Task: estimate the PBEsol result for YRh4Si2 (Pnma).
Answer: electrical resistivity at 300 K 63 μΩ cm

Q: What does r2SCAN + spin-orbit coupling give for conduction electrons in In2GeTe4 (I-42m, tetragonal) (remark: The undoped crystal's own electrons and holes change the coefficient by 10 μV/K or more up to 10¹⁹ per cm³ at 300 K, up to 10²⁰ at 600 K and up to 10²⁰ at 900 K, and the second set's often at heavier doping and lower temperature too. Those values hang on the gap, and on giving electrons and holes the same relaxation time. r2SCAN usually makes a gap too narrow. HSE06 gives these bands a gap of 0.29 eV)?
A: The thermoelectric power (TEP) at 900 K with doping of 1e+18 per cubic centimetre is -38 uV/K, the thermoelectric power (TEP) at 900 K with doping of 1e+19 per cubic centimetre is -48 uV/K, the thermoelectric power (TEP) at 900 K with doping of 1e+20 per cubic centimetre is -110 uV/K and the thermoelectric power (TEP) at 900 K with doping of 1e+21 per cubic centimetre is -64 uV/K.

Task: estimate the r2SCAN result for Al2SrTeO6 (C2/c, monoclinic).
Answer: Te rms displacement from equilibrium along a, ⟨u_a²⟩^(1/2), at 298 K 0.080 Å, root-mean-square displacement of tellurium atoms along b at 298 K 0.069 Å, u_rms of Te along c at 298 K 0.077 Å, O rms displacement from equilibrium along a, ⟨u_a²⟩^(1/2), at 298 K 0.095 Å, root-mean-square displacement of oxygen atoms along b at 298 K 0.103 Å and u_rms of O along c at 298 K 0.085 Å

Task: estimate the HSE06 + spin-orbit coupling result for YAgTe2 (yttrium silver telluride) (P-421m, tetragonal).
Answer: thermopower S (undoped, a direction, 900 K) 371 uV/K and intrinsic Scc(900 K) -252 uV/K